Ca4IrRh3Ag2 (Cm) was studied in MACE-MPA-0 (machine-learned potential), where its shear modulus (Hill average) equals 23.68 GPa, its Young's modulus (Hill average) equals 63.52 GPa, its highest zone-centre vibration of the computed cell equals 207.3 cm⁻¹, its energy of mixing from Ca2Rh2Ag and Ca2Ir2Ag in the Immm structure equals 3.834 meV/atom, its Poisson's ratio (Hill average) equals 0.341 and its longitudinal speed of sound in a polycrystal equals 3.846 km/s.

Zn₅S₂SeTe₂ (No. 160) was studied in MACE-MPA-0+D3(BJ) (machine-learned potential), where its shear modulus (Hill average) equals 20.75 GPa, its Young's modulus (Hill average) equals 55.54 GPa, its elastic constant C11 equals 84.11 GPa, its elastic constant C12 equals 44.54 GPa, its elastic constant C13 equals 36.09 GPa and its elastic constant C33 equals 115.7 GPa.

PrAuSi (No. 186) was studied in PET-OMat-S (machine-learned potential) (remark: doubtful), where its shear modulus (Hill average) equals 41.67 GPa, its Young's modulus (Hill average) equals 107.9 GPa, its elastic constant C11 equals 165.2 GPa, its elastic constant C12 equals 76.16 GPa, its elastic constant C13 equals 59.12 GPa and its elastic constant C33 equals 101.2 GPa.

Within PET-OMat-S (machine-learned potential), In₃PAsSb (No. 8) is found to have a shear modulus (Hill average) of 24.34 GPa, a Young's modulus (Hill average) of 62.13 GPa, a Poisson's ratio (Hill average) of 0.276, a Vickers hardness (empirical estimate) of 3.675 GPa, a longitudinal speed of sound in a polycrystal of 3.905 km/s and a transverse speed of sound in a polycrystal of 2.171 km/s.

Within Stillinger-Weber (force field), Hg₅S₃Te₂ (No. 160) is found to have a shear modulus (Hill average) of 16.47 GPa, a Young's modulus (Hill average) of 44.79 GPa, an elastic constant C11 of 72.31 GPa, an elastic constant C12 of 41.17 GPa, an elastic constant C13 of 41.40 GPa and an elastic constant C33 of 87.05 GPa.

Within PET-OMat-S (machine-learned potential), MgSnN₂ (No. 122) is found to have a shear modulus (Hill average) of 62.87 GPa, a Young's modulus (Hill average) of 160.2 GPa, an elastic constant C11 of 165.4 GPa, an elastic constant C12 of 90.18 GPa, an elastic constant C13 of 96.30 GPa and an elastic constant C33 of 169.2 GPa.

PdP₂ (No. 15) was studied in r2SCAN, where its shear modulus (Hill average) equals 66.47 GPa, its Young's modulus (Hill average) equals 168.8 GPa, its Poisson's ratio (Hill average) equals 0.270, its longitudinal speed of sound in a polycrystal equals 6.173 km/s and its transverse speed of sound in a polycrystal equals 3.464 km/s.

Within MACE-MPA-0 (machine-learned potential), TaAgAl (No. 74) is found to have a shear modulus (Hill average) of 73.49 GPa, a Young's modulus (Hill average) of 189.6 GPa, a Poisson's ratio (Hill average) of 0.290, a longitudinal speed of sound in a polycrystal of 4.831 km/s, a transverse speed of sound in a polycrystal of 2.629 km/s and an elastic Debye temperature of 343.4 K.

Within MACE-MPA-0+D3(BJ) (machine-learned potential), In₂Ga₂Te₅S (No. 8) is found to have a shear modulus (Hill average) of 8.46 GPa, a Young's modulus (Hill average) of 23.33 GPa, a highest zone-centre vibration of the computed cell of 241.3 cm⁻¹, an energy of mixing from InGaS3 and InGaTe3 in the Cmc21 structure of 38.62 meV/atom and a Poisson's ratio (Hill average) of 0.380.

MgNb₂Ir₃ (No. 123) was studied in PET-OMat-S (machine-learned potential), where its shear modulus (Hill average) equals 77.78 GPa, its Young's modulus (Hill average) equals 205.0 GPa, its elastic constant C11 equals 295.8 GPa, its elastic constant C12 equals 130.5 GPa, its elastic constant C13 equals 142.4 GPa and its elastic constant C33 equals 265.1 GPa.

RhCo₃Zn₄ (No. 123) was studied in PET-OMat-S (machine-learned potential), where its shear modulus (Hill average) equals 55.46 GPa, its Young's modulus (Hill average) equals 148.3 GPa, its elastic constant C11 equals 266.6 GPa, its elastic constant C12 equals 47.38 GPa, its elastic constant C13 equals 140.4 GPa and its elastic constant C33 equals 181.0 GPa.

Within PET-OMat-S (machine-learned potential), Ba3CaZn4Ge4 (C2/m) is found to have a shear modulus (Hill average) of 26.27 GPa, a Young's modulus (Hill average) of 64.81 GPa, a highest zone-centre vibration of the computed cell of 200.1 cm⁻¹, an energy of mixing from BaZnGe and CaZnGe in the P63/mmc structure of 16.64 meV/atom, a Poisson's ratio (Hill average) of 0.234 and a longitudinal speed of sound in a polycrystal of 3.833 km/s.